r2SCAN+rVV10 gives o-ZrO2 (Pca2₁, polar) (clamped to the polar phase's (001) plane at +2% biaxial strain, in its own lowest orientation) a cell volume per cation of 34.69 Å^3 and an average in-plane stress (positive = tensile, negative = compressive) of 6.3 GPa.